First-principles data

formula	symmetry	system	method	⟨d(C–Si)⟩ (defect C, 3 neighbors, 64-site cell, 1 k-point) [Å]	⟨d(S–Si)⟩ (defect S, 3 neighbors, 64-site cell, 1 k-point) [Å]
diamond cubic Si	Fd-3m	C on Si's site next to S on Si's site, charge 0, C3v symmetry	HSE06 at r²SCAN's lattice	1.867	2.305